Computed values

With PBE0-D3(BJ)/SMD//B3LYP-D4, we obtain for acid hydrolysis of the Si–N bond in SiH2(NH2)-NHSiH3 (a cluster model of H-rich nitride or polysilazane) by H3O⁺ in aqueous solution (3 further explicit waters, etchant at 1 mol/L, associative path) (remark: this method missed its lab check) a Gibbs energy of the reactant complex relative to the separated reactants (25 °C) of -10.8 kJ/mol, a Gibbs energy of the first intermediate relative to the separated reactants (adduct, 25 °C) of -20.0 kJ/mol, a Gibbs energy of the second intermediate relative to the separated reactants (adduct, 25 °C) of -11.2 kJ/mol, a Gibbs energy of the third transition state relative to the separated reactants (H transfer, 25 °C) of -6.3 kJ/mol, a Gibbs energy of the third intermediate relative to the separated reactants (adduct, 25 °C) of -48.3 kJ/mol and a Gibbs energy of the product complex relative to the separated reactants (25 °C) of -60.2 kJ/mol.

Calculations on the HF2⁻ pathway for Si–N cleavage of the SiO_xN_y model cluster Si(NHSiH3)(OSiH3)(OH)-NHSiH3 in water (3 further explicit waters, etchant at 1 mol/L, associative path) with r²SCAN-D4/SMD//B3LYP-D4 (remark: this method missed its lab check) yield a Gibbs energy of the reactant complex relative to the separated reactants (25 °C) of 12.5 kJ/mol, a Gibbs energy of the first transition state relative to the separated reactants (Si-F forms, 25 °C) of 42.0 kJ/mol, a Gibbs energy of the first intermediate relative to the separated reactants (adduct, 25 °C) of 19.0 kJ/mol, a Gibbs energy of the second transition state relative to the separated reactants (2 H transfers, 25 °C) of 25.5 kJ/mol, a Gibbs energy of the second intermediate relative to the separated reactants (adduct, 25 °C) of 0.0 kJ/mol and a Gibbs energy of the third intermediate relative to the separated reactants (adduct, 25 °C) of 0.8 kJ/mol.

Calculations on the oxidation of the Ge–Si bond in the SiGe cluster model Ge(SiH3)3-SiH3 by H2O2 in aqueous solution (3 further explicit waters, etchant at 1 mol/L, one-step oxidation) with r²SCAN-D4/SMD//B3LYP-D4 (remark: this method missed its lab check) yield a Gibbs energy of the reactant complex relative to the separated reactants (25 °C) of 28.3 kJ/mol, a Gibbs energy of the transition state relative to the separated reactants (Ge-O forms, Si-O forms, Ge-Si breaks, O-O breaks and 3 H transfers, 25 °C) of 94.2 kJ/mol and a Gibbs energy of the product complex relative to the separated reactants (25 °C) of -370.2 kJ/mol.

With ωB97M-V/SMD//B3LYP-D4, we obtain for aqueous-phase Si–C bond cleavage by H2O in a SiF3-CH3 cluster model of low-k organosilicate glass (no further explicit waters, etchant at 1 mol/L, direct path with no adduct) (remark: this method missed its lab check) a Gibbs energy of the reactant complex relative to the separated reactants (25 °C) of 12.5 kJ/mol, a Gibbs energy of the transition state relative to the separated reactants (Si-O forms, Si-C breaks and H transfer, 25 °C) of 194.2 kJ/mol and a Gibbs energy of the product complex relative to the separated reactants (25 °C) of -59.8 kJ/mol.

Calculations on F⁻ attack on SiH(OSiH3)2–OSiH3 (molecular model of hydrogen silsesquioxane) in water with cleavage of the Si–O bond (3 further explicit waters, etchant at 1 mol/L, associative path) with ωB97M-V/C-PCM//B3LYP-D4 (remark: this method missed its lab check) yield a Gibbs energy of the reactant complex relative to the separated reactants (25 °C) of 45.1 kJ/mol, a Gibbs energy of the intermediate relative to the separated reactants (adduct, 25 °C) of 24.3 kJ/mol, a Gibbs energy of the second transition state relative to the separated reactants (Si-O breaks, 25 °C) of 66.5 kJ/mol and a Gibbs energy of the product complex relative to the separated reactants (25 °C) of 32.0 kJ/mol.

With r²SCAN-D4/SMD//B3LYP-D4, we obtain for H3O⁺-assisted hydrolysis of In(OH)2(H2O)–PH2 (a cluster mimicking InP) at the In–P bond in water (3 further explicit waters, etchant at 1 mol/L, hydrolysis) (remark: this method missed its lab check; includes the metal's uptake of water; the metal may hold too few waters) a Gibbs energy of the reactant complex relative to the separated reactants (25 °C) of -42.1 kJ/mol, a Gibbs energy of the first transition state relative to the separated reactants (H transfer, 25 °C) of 43.3 kJ/mol, a Gibbs energy of the intermediate relative to the separated reactants (with the bond whole and no new group other than water on the metal, 25 °C) of -3.4 kJ/mol, a Gibbs energy of the second transition state relative to the separated reactants (In-P breaks, 25 °C) of 8.2 kJ/mol and a Gibbs energy of the product complex relative to the separated reactants (25 °C) of 2.0 kJ/mol.

With ωB97M-V/C-PCM//B3LYP-D4, we obtain for the aqueous cleavage of the Ge-Ge bond of GeH2(GeH3)-GeH3 (a cluster model of germanium) by F⁻ with NH4⁺ (3 further explicit waters, etchant at 1 mol/L, its parts already together, direct path with no adduct) (remark: this method missed its lab check) a Gibbs energy of the reactant complex relative to the separated reactants (25 °C) of 44.5 kJ/mol, a Gibbs energy of the first intermediate relative to the separated reactants (with the bond broken and a new group on the center, 25 °C) of 137.1 kJ/mol, a Gibbs energy of the second intermediate relative to the separated reactants (with the bond broken and a new group on the center, 25 °C) of 141.3 kJ/mol, a Gibbs energy of the third transition state relative to the separated reactants (H transfer, 25 °C) of 150.8 kJ/mol and a Gibbs energy of the product complex relative to the separated reactants (25 °C) of 69.5 kJ/mol.

Calculations on water-induced Si–F bond rupture facilitated by NH3 in Si(OSiH3)3–F (a cluster mimicking fluorinated SiO2) under aqueous conditions (3 further explicit waters, etchant at 1 mol/L, associative path) with ωB97M-V/SMD//B3LYP-D4 (remark: this method missed its lab check) yield a Gibbs energy of the reactant complex relative to the separated reactants (25 °C) of 29.4 kJ/mol, a Gibbs energy of the first transition state relative to the separated reactants (Si-O forms, 25 °C) of 47.7 kJ/mol, a Gibbs energy of the first intermediate relative to the separated reactants (adduct, 25 °C) of 38.2 kJ/mol, a Gibbs energy of the second intermediate relative to the separated reactants (adduct, 25 °C) of 11.2 kJ/mol, a Gibbs energy of the third transition state relative to the separated reactants (Si-F breaks, 25 °C) of 25.3 kJ/mol and a Gibbs energy of the product complex relative to the separated reactants (25 °C) of 5.9 kJ/mol.

Calculations on the aqueous cleavage of the Si-Si bond of SiH2F-SiH3 (a cluster model of silicon) by HF (3 further explicit waters, etchant at 1 mol/L, associative path) with ωB97M-V/C-PCM//B3LYP-D4 (remark: this method missed its lab check) yield a Gibbs energy of the reactant complex relative to the separated reactants (25 °C) of 25.3 kJ/mol, a Gibbs energy of the first transition state relative to the separated reactants (Si-F forms, 25 °C) of 37.2 kJ/mol, a Gibbs energy of the intermediate relative to the separated reactants (adduct, 25 °C) of 43.6 kJ/mol, a Gibbs energy of the second transition state relative to the separated reactants (Si-Si breaks and H transfer, 25 °C) of 97.2 kJ/mol and a Gibbs energy of the product complex relative to the separated reactants (25 °C) of -98.6 kJ/mol.

With PBE0-D3(BJ)/SMD//B3LYP-D4, we obtain for the aqueous cleavage of the Si-Si bond of Si(BH3⁻)(SiH3)(OH)-SiH3 (a cluster model of silicon with boron) by water (3 further explicit waters, in pure water, direct path with no adduct) (remark: this method missed its lab check) a Gibbs energy of the reactant complex relative to the separated reactants (25 °C) of 12.3 kJ/mol, a Gibbs energy of the first transition state relative to the separated reactants (Si-O forms and Si-Si breaks, 25 °C) of 114.2 kJ/mol, a Gibbs energy of the intermediate relative to the separated reactants (with the bond broken and a new group on the center, 25 °C) of 92.7 kJ/mol and a Gibbs energy of the product complex relative to the separated reactants (25 °C) of -57.0 kJ/mol.

With ωB97M-V/SMD//B3LYP-D4, we obtain for the aqueous cleavage of the Si-C bond of Si(OSiH3)3-CH3 (a cluster model of a low-k organosilicate) by NH2O⁻ (3 further explicit waters, etchant at 1 mol/L, associative path) (remark: this method missed its lab check) a Gibbs energy of the reactant complex relative to the separated reactants (25 °C) of 34.1 kJ/mol, a Gibbs energy of the first transition state relative to the separated reactants (Si-O forms, 25 °C) of 57.2 kJ/mol, a Gibbs energy of the first intermediate relative to the separated reactants (adduct, 25 °C) of 25.5 kJ/mol, a Gibbs energy of the second transition state relative to the separated reactants (Si-O forms, 25 °C) of 66.9 kJ/mol, a Gibbs energy of the second intermediate relative to the separated reactants (adduct, 25 °C) of 56.9 kJ/mol and a Gibbs energy of the third transition state relative to the separated reactants (Si-C breaks and H transfer, 25 °C) of 121.7 kJ/mol.

Calculations on the Si–N scission reaction between F⁻ and a water-solvated silicon nitride cluster (Si(NHSiH3)F2-NHSiH3) (3 further explicit waters, etchant at 1 mol/L, associative path) with DLPNO-CCSD(T)/CBS//B3LYP-D4 plus ωB97M-V/SMD solvation (remark: this method missed its lab check) yield a Gibbs energy of the reactant complex relative to the separated reactants (25 °C) of 26.7 kJ/mol, a Gibbs energy of the first transition state relative to the separated reactants (Si-O forms and H transfer, 25 °C) of 57.8 kJ/mol, a Gibbs energy of the first intermediate relative to the separated reactants (adduct, 25 °C) of 26.6 kJ/mol, a Gibbs energy of the second transition state relative to the separated reactants (2 H transfers, 25 °C) of 61.1 kJ/mol, a Gibbs energy of the second intermediate relative to the separated reactants (adduct, 25 °C) of 16.1 kJ/mol and a Gibbs energy of the third transition state relative to the separated reactants (Si-F forms, 25 °C) of 59.2 kJ/mol.

Calculations on the hydrolysis of the Ge-H bond of Ge(GeH3)2(SiH3)-H (SiGe cluster model) in water (3 further explicit waters, in pure water, direct path with no adduct) with ωB97M-V/SMD//B3LYP-D4 (remark: this method missed its lab check) yield a Gibbs energy of the reactant complex relative to the separated reactants (25 °C) of 21.5 kJ/mol, a Gibbs energy of the transition state relative to the separated reactants (Ge-O forms, Ge-H breaks and 4 H transfers, 25 °C) of 195.3 kJ/mol and a Gibbs energy of the product complex relative to the separated reactants (25 °C) of 26.2 kJ/mol.

Calculations on the Si(OH)-NH + HF/H3O⁺ reaction (aq, Si–N cleavage, corner site of the Si4(NH)6 cage model of silicon nitride, other corners bearing H) (3 further explicit waters, etchant at 1 mol/L, its parts already together, direct path with no adduct) with ωB97M-V/C-PCM//B3LYP-D4 (remark: this method missed its lab check) yield a Gibbs energy of the reactant complex relative to the separated reactants (25 °C) of -35.6 kJ/mol, a Gibbs energy of the transition state relative to the separated reactants (Si-F forms and Si-N breaks, 25 °C) of -21.5 kJ/mol and a Gibbs energy of the product complex relative to the separated reactants (25 °C) of -162.9 kJ/mol.

With r²SCAN-D4/SMD//B3LYP-D4, we obtain for the aqueous oxidation of the Si-H bond of SiH(SiH3)2-H (a cluster model of silicon) by H2O2 with F⁻ (3 further explicit waters, etchant at 1 mol/L, its parts already together, multistep oxidation) (remark: this method missed its lab check) a Gibbs energy of the reactant complex relative to the separated reactants (25 °C) of 23.6 kJ/mol, a Gibbs energy of the first transition state relative to the separated reactants (Si-F forms, 25 °C) of 64.4 kJ/mol, a Gibbs energy of the intermediate relative to the separated reactants (adduct, 25 °C) of 56.3 kJ/mol, a Gibbs energy of the second transition state relative to the separated reactants (H-O forms, Si-H breaks, O-O breaks and H transfer, 25 °C) of 81.0 kJ/mol and a Gibbs energy of the product complex relative to the separated reactants (25 °C) of -385.6 kJ/mol.

With PBE0-D3(BJ)/SMD//B3LYP-D4, we obtain for the aqueous cleavage of the Ga-As bond of Ga(OH)2(H2O)-AsH2 (a cluster model of GaAs) by OH⁻ (2 further explicit waters, etchant at 1 mol/L, hydrolysis) (remark: this method missed its lab check; includes the metal's uptake of water; the metal may hold too few waters) a Gibbs energy of the reactant complex relative to the separated reactants (25 °C) of -58.9 kJ/mol, a Gibbs energy of the first transition state relative to the separated reactants (Ga-O forms and Ga-As breaks, 25 °C) of 32.0 kJ/mol, a Gibbs energy of the intermediate relative to the separated reactants (with the bond broken and no new group other than water on the metal, 25 °C) of 13.4 kJ/mol, a Gibbs energy of the second transition state relative to the separated reactants (H transfer, 25 °C) of 12.5 kJ/mol and a Gibbs energy of the product complex relative to the separated reactants (25 °C) of -44.1 kJ/mol.